First-principles data

crystal, space group, case, method, remark, result
Al4Sb3As, P-43m, "F_As, alloy with an ordered atomic arrangement", r2SCAN+rVV10 with HSE06 band edges, -, zero phonon line (electron capture at charge +2) 0.86 eV; relaxation energy (electron capture at charge +2) 0.28 eV; mean phonon energy (electron capture at charge +2) 13 meV; lower bound on the Huang Rhys factor (electron capture at charge +2) 21.3; classical barrier to nonradiative capture (electron capture at charge +2) 0.30 eV; emission width at 300 K (electron capture at charge +2) 0.29 eV
the reaction SiCl2N(C(CH3)(NCH3))(CH3)* → SiClN(C(CH3)(NCH3))(CH3)* + Cl* on Co/Si-terminated CoSi2(110), -, -, optB88-vdW//rev-vdW-DF2, the same calculation in rev-vdW-DF2 missed its lab check, activation barrier from the adsorbed reactant 0.23 eV